Calculated properties

Q: What does DFT (PBE) give for neutral interstitial Sb in In2Al3As4Sb (Cm) (30-atom cell) (remark: doubtful: the moment doesn't fit the electron count, so bands are partly filled on this k-mesh)?
A: The total spin magnetic moment of the cell is 0.557 μB and the largest atomic spin magnetic moment is 0.112 μB.

Q: What does DFT (PBEsol) give for a (110)-oriented surface of cubic BP (9.6 Å film)?
A: The E_surf is 2.20 J m-2.

Q: What does DFT (PBE) give for a (111)-oriented surface of bcc Fe (Im-3m) (5.7 Å film)?
A: The magnetization M is 2.66 Bohr magnetons per atom.

Q: What does DFT (PBE) give for a substitutional S impurity at the N site (site 2 of 2) in delta-MoN (P63mc) (1 in 16) (remark: doubtful: the average over energy may be far from the value at the Fermi level itself, and can even change the other way)?
A: The density of electronic states g(E) within roughly 0.4 eV on either side of the Fermi level is 0.426 states/eV per atom.